Calculated properties

r2SCAN+rVV10 run on Tl2Bi2Se5 in P-3m1 finished: DOS near E_F (about ±0.2 eV) = 0.280 states/eV per atom
GGA-PBEsol run on hexagonal Ag1 Al3 in P6_3/mmc, using the RuAl3 cell parameters finished: DOS near E_F (about ±0.2 eV) = 0.438 states/eV per atom, elastic stiffness c11 = 177.3 GPa, elastic stiffness c12 = 221.8 GPa, elastic stiffness c13 = 101.8 GPa, elastic stiffness c33 = 190.4 GPa, elastic stiffness c44 = 8.42 GPa